PET-OMat-S (machine-learned potential) gives HfTaCu (P4/mmm) a frequency of the lowest Γ-point optical mode (negative values denote imaginary frequencies) of 65.35 cm-1.
HSE06+D3(BJ) gives As2Se3 (C2/m) (-1.5% uniaxial strain along [010]) a frequency of the lowest Γ-point optical mode (negative values denote imaginary frequencies) of 52.60 cm-1.
GGA-PBEsol predicts that Hg3ZnS3Te (Pm) has a frequency of the lowest Γ-point optical mode (negative values denote imaginary frequencies) of 24.40 cm-1.
vdW-DF3-opt1 predicts that B19 TiPt has a frequency of the lowest Γ-point optical mode (negative values denote imaginary frequencies) of 67.64 cm-1.